{"compound": "MgZn2O3", "space_group": "No. 8", "method": "PBEsol", "shortest Zn–neighbor distance in the first coordination shell [Å]": 1.966, "distance from Zn to its farthest first-shell neighbor [Å]": 1.989}
{"compound": "ordered Zn0.5Cd0.5SiO3", "space_group": "No. 8", "method": "PBEsol", "shortest Zn–neighbor distance in the first coordination shell [Å]": 1.934, "distance from Zn to its farthest first-shell neighbor [Å]": 1.976}
{"compound": "MgZn2S3", "space_group": "No. 9", "method": "LDA", "shortest Zn–neighbor distance in the first coordination shell [Å]": 2.295, "distance from Zn to its farthest first-shell neighbor [Å]": 2.312}
{"compound": "Be2MgZn2O5", "space_group": "No. 8", "method": "PBEsol", "shortest Zn–neighbor distance in the first coordination shell [Å]": 1.938, "distance from Zn to its farthest first-shell neighbor [Å]": 1.967}
{"compound": "Na2ZnHfO4", "space_group": "No. 12", "method": "PBEsol", "shortest Zn–neighbor distance in the first coordination shell [Å]": 2.122, "distance from Zn to its farthest first-shell neighbor [Å]": 2.275}
{"compound": "MgCd3Zn3O7", "space_group": "No. 8", "method": "PBE", "shortest Zn–neighbor distance in the first coordination shell [Å]": 1.989, "distance from Zn to its farthest first-shell neighbor [Å]": 2.027}